1. YbPdF6 (R-3): r2SCAN sizes of spin moments (with spin-orbit coupling, Yb) 0.82 μB, sizes of spin moments (with spin-orbit coupling, Pd) 0.60 μB, net spin moment (with spin-orbit coupling) 0.08 μB per formula unit
2. Na3LiCoTeO6 (C2): r2SCAN+U sizes of spin moments (with spin-orbit coupling, Co) 2.62 μB, net spin moment (with spin-orbit coupling) 3.00 μB per formula unit
3. Rb2MnSnCl6 (Fm-3m): r2SCAN+U+rVV10 sizes of spin moments (with spin-orbit coupling, Mn) 4.43 μB
4. Hf2ZrCoIr2Al3 (Amm2): r2SCAN sizes of spin moments (with spin-orbit coupling, Co) 0.90 μB, net spin moment (with spin-orbit coupling) 0.79 μB per formula unit
5. Mn3SnO8 (P2): r2SCAN+U sizes of spin moments (with spin-orbit coupling, Mn) 2.57 μB
6. La2RuCu3Sn4 (P-4m2): r2SCAN sizes of spin moments (with spin-orbit coupling, Ru) 0.84 μB
7. MgPd14Pt (P4/mmm): r2SCAN sizes of spin moments (with spin-orbit coupling, Pd) 0.27 μB, sizes of spin moments (with spin-orbit coupling, Pt) 0.31 μB, net spin moment (with spin-orbit coupling) 3.84 μB per formula unit
8. Hf6CrRu5 (Immm): r2SCAN sizes of spin moments (with spin-orbit coupling, Cr) 2.15 μB, net spin moment (with spin-orbit coupling) 1.70 μB per formula unit